At the HISS+SOC level, the (010) surface of InGa3AlSb5 [Cm] (6.6 Å film) shows an ionization potential of 5.19 eV.

According to PBEsol, a neutral Br-on-Cl antisite (Br_Cl) in a sheet of AgBrCl (cell size N_atoms = 36) has a density of states within about 0.4 eV of the Fermi level of 0.744 states/eV per atom.